DFT results

gas-phase dissociation SiMe2(OiPr)⁺ → SiMe2⁺ + OiPr; ωB97M-V//ωB97X-D3(BJ) (remark: not checked against measurements); E_diss at 0 K 5.74 eV
gas-phase dissociation IrMeCl3⁻ → IrMeCl2 + Cl⁻; ωB97M-V//ωB97X-D3(BJ) (remark: not checked against measurements; a ground state's spin is unsure); E_diss at 0 K 2.23 eV